First-principles data

orthorhombic Mn₇CrCo (Fmm2)
functional: PBEsol
remark: doubtful: the cell and its end members may not have kept one structure
ΔH_mix relative to Mn₈Co (I4/mmm) and Cr₈Co (I4/mmm): 15.89 meV per atom